Computed values

[hybrid DFT (HSE06)] Mg7Be15In2Te24 (P1), carriers: both: smallest direct gap between the top valence band and the next lower band near the valence band maximum (HSE06, no spin-orbit coupling) = 1.33 eV